r2SCAN run on Pt5Ni3Si4 in I-42m finished: density of states within about 0.4 eV of the Fermi level = 0.380 states/eV per atom, shear modulus (Hill average) = 48.62 GPa, Young's modulus (Hill average) = 135.4 GPa, energy of mixing from Pt2Si and Ni2Si in the I4/mmm structure = -22.95 meV/atom, Poisson's ratio (Hill average) = 0.393, longitudinal speed of sound in a polycrystal = 4.741 km/s